gas-phase reaction NbCl4I → NbCl4 + I by a collision-limit estimate on ωB97M-V//PBE0-D3(BJ) (remark: not checked against measurements; unsure, as CCSD(T) disagrees) => log10 of an upper bound on the high-pressure rate constant in s⁻¹ (200 °C) 4.5, log10 of an upper bound on the high-pressure rate constant in s⁻¹ (300 °C) 6.6, log10 of an upper bound on the high-pressure rate constant in s⁻¹ (400 °C) 8.1
the gas-phase reaction Ti(NMe2)3(dmae) → Ti(NMe2)3 + dmae, dmae: 2-dimethylaminoethoxo by a collision-limit estimate on ωB97M-V//PBE0-D3(BJ) (remark: not checked against measurements; unsure, as CCSD(T) disagrees) => log10 of an upper bound on the high-pressure rate constant in s⁻¹ (200 °C) -26.3, log10 of an upper bound on the high-pressure rate constant in s⁻¹ (300 °C) -18.0, log10 of an upper bound on the high-pressure rate constant in s⁻¹ (400 °C) -12.2